Simulation summary

crystal  symmetry  method  isotropic shear modulus μ (Hill approximation) [GPa]  Young's modulus (Voigt–Reuss–Hill average) [GPa]  elastic modulus C11 [GPa]  elastic modulus C12 [GPa]  elastic modulus C13 [GPa]  elastic modulus C33 [GPa]
Co4Ag3  R-3m, rhombohedral  EAM (force field)  49.46  133.4  231.6  114.1  99.53  233.8